Task: estimate the PBEsol result for HfTi2V3N6 in C2/m, no. 12.
Answer: formation energy -1.6 eV/atom